We ran r2SCAN+rVV10 on rhombohedral Tl$_{2}$GeSe$_{2}$ in No. 166 and found that its formation energy per atom is -0.30 eV/atom.
When tetragonal PbLaSbTe in No. 123 is calculated with r2SCAN+rVV10, the formation energy per atom is -1.01 eV/atom.
We ran r²SCAN on orthorhombic ordered Sc$_{0.5}$Al$_{0.5}$N in No. 26 and found that its formation energy per atom is -1.72 eV/atom.
When tetragonal BiKTe$_{2}$ in No. 141 is calculated with rev-vdW-DF2, the formation energy per atom is -0.51 eV/atom.
When hexagonal AuBa$_{2}$PF$_{2}$ in No. 194 is calculated with r²SCAN, the formation energy per atom is -2.58 eV/atom.
When rhombohedral ScCu$_{3}$Cl$_{6}$ in No. 148 is calculated with r²SCAN, the formation energy per atom is -1.27 eV/atom.
We ran PBEsol on hexagonal PbRuZr$_{6}$Se in No. 174 and found that its formation energy per atom is -0.57 eV/atom.
We ran HSE06 on orthorhombic GaLiGeO$_{4}$ in No. 74 and found that its formation energy per atom is -1.95 eV/atom.
We ran LDA on tetragonal TlLiSe in No. 129 and found that its formation energy per atom is -0.76 eV/atom.
We ran PBEsol on tetragonal Bi$_{2}$Ti$_{2}$KH in No. 123 and found that its formation energy per atom is -0.34 eV/atom.
When YMgPS in P3m1 is calculated with r²SCAN, the formation energy per atom is -1.68 eV/atom.
We ran r²SCAN on Heusler Ni$_{2}$LiGe and found that its formation energy per atom is -0.32 eV/atom.
When Ag3AsO4 (P-43n) is measured, the formation enthalpy is -634.3 kJ/mol (298 K). We ran HSE06 on cubic Ag$_{3}$AsO$_{4}$ in No. 218 and found that its formation energy per atom is -0.68 eV/atom.
We ran r²SCAN on rhombohedral CaGeF in No. 166 and found that its formation energy per atom is -2.35 eV/atom.
When trigonal BaRb$_{2}$O$_{2}$ in No. 164 is calculated with r2SCAN+rVV10, the formation energy per atom is -1.76 eV/atom.
We ran PBEsol on cubic ZrGe in No. 225 and found that its formation energy per atom is -0.81 eV/atom.
We ran r2SCAN+rVV10 on monoclinic NbAuRb$_{2}$S$_{4}$ in No. 11 and found that its formation energy per atom is -1.15 eV/atom.
When orthorhombic TlAg$_{2}$Ra in No. 51 is calculated with r²SCAN, the formation energy per atom is -0.22 eV/atom.
When cubic PtLiSb in No. 216 is calculated with r2SCAN+rVV10, the formation energy per atom is -0.62 eV/atom.
We ran r²SCAN on TaMo2C in I4/mmm and found that its formation energy per atom is -0.31 eV/atom.
When hexagonal In$_{2}$CoTi$_{3}$Hf$_{3}$ in No. 189 is calculated with r²SCAN, the formation energy per atom is -0.20 eV/atom.
We ran r²SCAN on trigonal AlSrSbTe in No. 156 and found that its formation energy per atom is -0.94 eV/atom.
When CsIn3 in P63/mmc is calculated with r2SCAN+rVV10, the formation energy per atom is -0.14 eV/atom.
When monoclinic In$_{2}$Cu$_{2}$SiS$_{6}$ in No. 9 is calculated with HSE06, the formation energy per atom is -0.63 eV/atom.